Simulation summary

Formula & Space group & System & Functional & Remark & Result \\
\hline
monoclinic zirconium oxide & - & (Ge_Zr + C_O) complex, +1 charge state, spin-1/2, at the O site with 4 Zr neighbors at an average distance of 2.21 Å, near-C1 symmetry & PBEsol on HSE06 geometries & this charge is never the stable one & sum of C atomic spin populations 0.66 electrons; sum of Ge atomic spin populations 0.01 electrons; sum of O atomic spin populations 0.25 electrons; sum of Zr atomic spin populations 0.07 electrons \\
uncovered (100) face of Si0.5Ge0.5, reconstructed into asymmetric dimers with primitive (2×2) periodicity & - & O atom (bonded to 2 Si of the surface) of reacted N2O (split into N2 (with no bond to the surface) and O (on Si)), adsorption density 0.82 nm⁻² & r²SCAN+rVV10 & one random arrangement of the alloy; other products may be lower & minimum O–Si bond distance to the substrate 1.62 Å; d_max(O–Si) to the surface 1.68 Å; height h above the top non-H atom of the adsorbate-free slab -0.5 Å \\
clean Mo(110) surface & - & O atom (bonded to C, and to 2 Mo of the surface) of intact adsorbed COS, adsorption density 0.89 nm⁻² & RPBE ΔSCF on r²SCAN+rVV10 geometries & not checked against measurements; partly dissociated, with a bond stretched by over 18%; at best metastable, as a reacted form is lower & O 1s binding energy shift relative to O bonded to C in gas-phase COS (work function of the adsorbate-free surface added) -4.60 eV \\
amorphous InGaZnO_x (In/Ga/Zn molar ratio 1/4/1) & - & Ga atom (bonded to 4 O; 2.62 Å from the defect) at an O vacancy (charge 0; the missing O was bonded to 1 In, 1 Ga and 1 Zn; nearest metals In at 2.3 Å, Zn at 2.3 Å, Ga at 2.6 Å, Ga at 2.6 Å and Zn at 3.2 Å) & r2SCAN & not checked against measurements; a learned potential made the glass; it may ionize in a larger cell; includes a lasting rearrangement of the glass; with the core hole its sign may differ & initial-state chemical shift of the Ga 1s binding energy from its mean in the defect-free film -0.10 eV; initial-state ΔBE(Ga 1s) vs. the same atom without the defect 0.00 eV \\
low quartz (silicon(IV) oxide) & - & (Li_i + Hf_Si) complex, charge 0, spin 1/2, about C2 symmetry, nucleus: O with 1 Si at 1.60 Å and 1 Hf at 1.94 Å, 1.94 Å from the atom with the most spin, mean of 2 alike & HSE06 & this charge is never the stable one & a_iso(¹⁷O) -6.01 MHz; uniaxial hyperfine constant b of the oxygen-17 nucleus (A∥ = a + 2b) -1.09 MHz; nuclear quadrupole coupling constant of ¹⁷O -2.66 MHz; quadrupolar asymmetry parameter ηQ 0.04; spin density integrated over the atom's Voronoi cell 0.041 electrons; s contribution to the site's PAW-sphere spin magnetisation 0.001 electrons \\
bare Ni(111) surface & - & ordered monolayer of the carboxylic acid C12H24O3 (R-COOH → RCOO* + ½ H2, R = 11-hydroxyundecyl), 5.5 × 10¹⁴ molecules/cm², 2 per cell & optB88-vdW on rev-vdW-DF2 geometries & not checked against measurements; uncertain by about 0.2 μB & spin moment change Δms of the FM slab on coating 0.1 μB per molecule \\
amorphous In-Zn mixed oxide with a molar In-to-Zn ratio of 5:1 & - & O atom (neighbours In at 2.15 Å (which has 6 O), In at 2.16 Å (5 O), In at 2.18 Å (6 O), In at 2.31 Å (5 O); 2.44 Å from the defect) at an O vacancy holding one H (charge +1; as H on metal; the missing O was bonded to 4 In; nearest metals In at 2.1 Å, In at 2.2 Å, In at 2.2 Å, In at 2.4 Å and In at 3.8 Å) & HSE06 ΔSCF on r²SCAN geometries & not checked against measurements; a learned potential made the glass; includes a lasting rearrangement of the glass; without the cell's charged background, about 0.2 eV higher per unit of positive charge & O 1s core-level binding energy shift relative to the O average in the defect-free film 0.41 eV \\
amorphous In-Ga mixed oxide with a molar In-to-Ga ratio of 1:5 & - & Ga atom (bonded to 4 O at 1.81 to 1.94 Å), quenched, defect-free, sample ID 7 & r²SCAN with semicore states & such values missed their lab check; a learned potential made the glass & ⁷¹Ga NMR quadrupolar coupling parameter C_Q 17.7 MHz \\
amorphous In-Ga oxide (In:Ga = 1:1) & - & O atom (bonded to 4 In; 2.59 Å from the defect) at interstitial H (charge -1; as H on metal; nearest metals Ga at 1.7 Å, In at 1.9 Å, Ga at 2.9 Å, Ga at 3.0 Å and In at 3.5 Å) & HSE06 on r²SCAN geometries & such values missed their lab check; a learned potential made the glass; usually not the lowest form at this charge & electric quadrupole coupling constant C_Q of the O-17 nucleus 3.39 MHz \\
reaction Ru(CH3)Cp(CO)2* → Ru(cyclo[CCHCHCHCH])(CH3)(CO)2* + H* on Ru(0001) precovered with 10.1 O per nm² & - & slab area 1.59 × 10⁻¹⁴ cm² per cell & RPBE//rev-vdW-DF2 & it binds differently on the clean surface & ETS(covered) − ETS(clean), both relative to the gas phase 1.78 eV \\
hafnium(IV) silicate (HfSiO4) & I41/amd & Sb_Hf defect, charge 0, spin 1/2, about D2d symmetry, nucleus: Hf with 8 O at 2.11 to 2.26 Å, 6.59 Å from the atom with the most spin, mean of 4 alike & PBEsol on HSE06 geometries & this charge is never the stable one & spin density integrated over the atom's Voronoi cell 0.002 electrons \\
reaction Ir(MeCp)(cod)* → Ir(cyclo[CCH2CH2CHCHCH2CH2CH])(MeCp)* + H* on Ir(111) precovered with 5.0 O per nm² & - & 1.61 nm² cell, cod: 1,5-cyclooctadiene & harmonic transition-state theory on RPBE//rev-vdW-DF2 & any barrier to entering the layer is left out & decadic logarithm of the reactive sticking coefficient at 300 °C in the absence of blocking by the layer -17.7 \\
hafnium zirconate (HfZrO4) & Pc & Mn_Hf defect, polar orthorhombic phase, Hf and Zr in alternate (001) planes, charge -1, spin 2, about C1 symmetry, nucleus: O with 1 Mn at 1.97 Å, 1 Hf at 2.07 Å and 1 Zr at 2.20 Å, 1.97 Å from the atom with the most spin & r²SCAN on HSE06 geometries & - & spin density integrated over the atom's Voronoi cell -0.004 electrons \\
amorphous In-Zn mixed oxide with a molar In-to-Zn ratio of 1:3 & - & Zn atom (bonded to 4 O; 2.85 Å from the defect) at an O vacancy with one H 2.2 Å away (charge -1; as H on metal; the missing O was bonded to 1 In and 3 Zn; the metals nearest to the vacant site are Zn at 1.6 Å, In at 1.9 Å, Zn at 2.1 Å, Zn at 2.2 Å and Zn at 3.2 Å) & LAK on r²SCAN geometries & such values missed their lab check; a learned potential made the glass; the structure isn't a minimum in HSE06; it may ionize in a larger cell; metals trap two of the electrons, and in HSE06 such forms are almost never as stable as charge +1 & ⁶⁷Zn NMR quadrupolar coupling parameter C_Q 29.4 MHz \\
hafnium dioxide (HfO2) & Pca21 & (La_Hf + C_O) complex, charge 0, spin 1/2, on the O site with 4 Hf at a mean 2.18 Å, about C1 symmetry, nucleus: O with 1 C at 1.41 Å and 3 Hf at 2.27 to 2.32 Å, 1.41 Å from the atom with the most spin & r²SCAN on HSE06 geometries & the electron may be partly the host's own; in a test radical the isotropic part was over 25% off the all-electron value & a_iso(¹⁷O) -25.9 MHz; uniaxial hyperfine constant b of the oxygen-17 nucleus (A∥ = a + 2b) -20.8 MHz \\
(2×1)-reconstructed Si(100) surface with each dimer atom capped by a single H & - & band of the N-C stretch of CH2 bonded to C and N (mixed with the N-C stretch of CH3 bonded to N; the higher in wavenumber of 2 such; 3 modes per cell) at the reacting site after the step Si-H* + Hf(NEtMe)4 → Si-Hf(NEtMe)3* + HNEtMe, computational cell 1.2 nm² in area & rev-vdW-DF2 & the product may have lower forms & average length of the stretching bonds 1.458 Å \\